HSE06 gives the (110) surface of Ba₂SeTe (space group #123) (16.9 Å film) a theoretical band gap of 2.52 eV.